a 6-atom Sn cluster on Si(100)-(2×1), with one H on each dimer atom, lowest form found, unreacted with the surface / PBEsol (remark: the same calculation in r2SCAN+rVV10 missed its lab check; the program warned about an electronic state) / mean adsorption energy per atom relative to free atoms (positive = exothermic): 2.97 eV